Simulation summary

Q: What does optB88-vdW give for Ga4Ta4Sc3Hf in I4mm (remark: doubtful: it includes the strain energy of another functional's geometry)?
A: The energy of mixing from ScTaGa and HfTaGa in the P4/nmm structure is 9.271 meV/atom.